Computed values

| formula | case | theory | remark | result |
|---|---|---|---|---|
| H loss from cyclo[C(CH$_{2}$)CHCHCHCHCH]* to the surface, giving cyclo[C(CH)CHCHCHCHCH]* + H*, on Mo(110) | - | harmonic transition-state theory on r2SCAN+rVV10//rev-vdW-DF2 | the same calculation in rev-vdW-DF2 missed its lab check on barriers | log10 of the forward rate constant in s⁻¹ (200 °C) 5.4; log10 of the forward rate constant in s⁻¹ (300 °C) 6.7; log10 of the forward rate constant in s⁻¹ (400 °C) 7.7; log10 of the backward rate constant in s⁻¹ (300 °C, per site at unit coverages) 4.6 |
| reaction RuO(Cp)* → Ru(Cp)* + O* on Ru(0001) | - | harmonic transition-state theory on rev-vdW-DF2 | this method missed its lab check on barriers | log10 of the forward rate constant in s⁻¹ (200 °C) 11.2; log10 of the forward rate constant in s⁻¹ (300 °C) 11.5; log10 of the forward rate constant in s⁻¹ (400 °C) 11.7; log10 of the backward rate constant in s⁻¹ (300 °C, per site at unit coverages) 5.3 |
| the reaction Me-amd* + CH3OH* → HMe-amd* + CH3O* on Rh(111) | HMe-amd: N,N'-dimethylacetamidine, Me-amd: N,N'-dimethylacetamidinate | harmonic transition-state theory on optB88-vdW//rev-vdW-DF2 | the same calculation in rev-vdW-DF2 missed its lab check on barriers | log10 of the forward rate constant in s⁻¹ (200 °C, per site at unit coverages) 9.9; log10 of the forward rate constant in s⁻¹ (300 °C, per site at unit coverages) 9.9; log10 of the forward rate constant in s⁻¹ (400 °C, per site at unit coverages) 10.0; log10 of the backward rate constant in s⁻¹ (300 °C, per site at unit coverages) 11.8 |
| reaction Ir(acac)(CO)2* → Ir(CH3C(O)CC(CH3)O)(CO)2* + H* on Ir(111) precovered with 7.4 Si per nm² | 1.61 nm² cell, acac: acetylacetonate | harmonic transition-state theory on optB88-vdW//rev-vdW-DF2 | the same calculation in rev-vdW-DF2 missed its lab check on clean surfaces' barriers; may be too fast, as any rise to the separated fragments isn't counted | log10 of the forward rate constant in s⁻¹ (200 °C) 1.6; log10 of the forward rate constant in s⁻¹ (300 °C) 3.8; log10 of the forward rate constant in s⁻¹ (400 °C) 5.3; log10 of the reaction probability per collision from the gas (300 °C) 0.0 |